{"formula": "BaSrSiO4", "sg": "P21/m", "xc": "r2SCAN", "unit-cell parameter a [Å]": 5.589, "lattice parameter b [Å]": 5.798, "lattice parameter c [Å]": 7.300}
{"formula": "Hf2O8TiV", "sg": "Pmmm", "case": "neutral Hf vacancy (Vac_Hf) (site 2 of 2), 36-atom cell", "xc": "PBEsol", "N(E) within ~0.4 eV of EF [states/eV per atom]": 0.078, "spin polarization around the Fermi energy [%]": -36.87, "net spin magnetization integrated over the cell [μ_B]": 1, "max. atomic spin moment ms [μ_B]": 0.445}
{"formula": "Cu2Cr3TaS8", "sg": "P2/m", "xc": "PBEsol", "remark": "not the ground state", "N(E) within ~0.4 eV of EF [states/eV per atom]": 0.335, "spin polarization around the Fermi energy [%]": 31.20, "max. atomic spin moment ms [μ_B]": 2.598}
{"formula": "Pt2PdNi5", "sg": "R3m", "xc": "PBEsol+DMFT", "largest paramagnetic-state d-shell local moment at long times [μ_B]": 0.543, "max. d-shell μ_inst [μ_B]": 1.062}